Simulation summary

compound; space group; case; method; calculated minimum direct energy gap [eV]; experiment
hexagonal ZnS; -; at 6 gigapascals; DD-r2SCANH; 4.236; ZnS (2H, P63mc) at ambient pressure: band gap = 3.91 eV (2 K, gap at Gamma)
CaCrO4; I41/amd; -; B3LYP; 3.895; -